Calculated properties

Calculations on SrSiH (#166) with DFT (r2SCAN) yield a states at the Fermi level per eV per atom of its element (Sr 4d) of 0.21, a states at the Fermi level per eV per atom of its element (Si 3p) of 0.16 and a states at the Fermi level per eV per atom of its element (H 1s) of 0.018.
With DFT (r2SCAN), we obtain for Ti$_{2}$V$_{2}$Al$_{3}$ (#65) a mean Bader basin volume (Ti) of 12.6 Å³, a mean Bader basin volume (V) of 14.4 Å³ and a mean Bader basin volume (Al) of 17.1 Å³.
Calculations on C$_{8}$H$_{4}$CuN$_{2}$O$_{4}$ (#62) with r2SCAN+rVV10 yield a largest spin moment within a sphere of 0.59 μB and a best other order less best altermagnet of -1.2 meV per magnetic atom.
Calculations on Li$_{2}$TbSbS$_{4}$ (#10) with hybrid DFT (HSE06) (remark: 4f levels left out) yield a calculated least direct gap of 2.43 eV, a calculated band gap with spin-orbit coupling of 1.94 eV and a calculated least direct gap with spin-orbit coupling of 2.38 eV.
Calculations on Y$_{2}$Pd$_{3}$AuSn$_{4}$ (#115) with DFT (r2SCAN) yield a permittivity at 633 nm (ε1) of -4.3 and a permittivity at 633 nm (ε2) of 13.
Calculations on PdV$_{2}$S$_{5}$ (#12) with DFT (r2SCAN) yield an elastic constant (C46) of -1.1 GPa.
Calculations on TaIr$_{5}$Al$_{4}$ (#123) with DFT (r2SCAN) yield a reflectance (450 nm) of 41 %, a reflectance (550 nm) of 45 %, a reflectance (633 nm) of 52 % and a reflectance (650 nm) of 52 %.
Calculations on Ba$_{3}$MnNpS$_{6}$ (#167) with r2SCAN+rVV10 yield an electron density of states mass of 12 m_e, an effective density of conduction states at 300 K of 1e+21 per cm³, a distance to the next conduction band of its spin of 0.00 eV, a hole mass of 2.8 m_e, a hole density of states mass of 5.0 m_e and an effective density of valence states at 300 K of 2.8e+20 per cm³.
Calculations on Y$_{6}$FeI$_{10}$ (#2) with r2SCAN+rVV10 yield an energy above hull of 4 meV/atom, a cohesive energy of 4.01 eV/atom, a density of 5.03 g/cm³ and a formation energy with spin-orbit coupling of -1.319 eV/atom.
With r2SCAN+rVV10, we obtain for C$_{16}$H$_{16}$N$_{2}$O$_{10}$Zn (#1) a hole density of states mass of 13 m_e, an effective density of valence states at 300 K of 1.2e+21 per cm³ and a distance to the next valence band of 0.01 eV.
Calculations on Co$_{2}$CrV$_{3}$(PO$_{4}$)$_{6}$ (#1) with r2SCAN+U shifted to the HSE06 gap yield a refractive index at 589 nm (at 18° from c) of 1.53, a refractive index at 589 nm (at 44° from a) of 1.71 and a refractive index at 589 nm (at 47° from b) of 1.79.
With DFT (r2SCAN), we obtain for hexagonal PrIr₃B₂ (P6/mmm) an interband ε2 (0.5 eV) of 38, an interband ε2 (0.75 eV) of 36, an interband ε2 (1 eV) of 21, an interband ε2 (1.25 eV) of 17, an interband ε2 (1.5 eV) of 19 and an interband ε2 (2 eV) of 26.
Calculations on MgTaB$_{4}$ (#71) with DFT (r2SCAN) yield a bulk modulus of 236 GPa.
Calculations on CsCdPuTe$_{3}$ (#63) with r2SCAN+rVV10 yield a volume of 37.9 Å³ per atom.
With DFT (r2SCAN), we obtain for In2Ga (I4/mcm) a quadrupole coupling size (Ga) of 1.88 MHz and a highest NQR line (Ga) of 0.938 MHz.
Calculations on Ba$_{3}$CuFe$_{2}$O$_{9}$ (#12) with r2SCAN+U yield a volume of 12.6 Å³ per atom.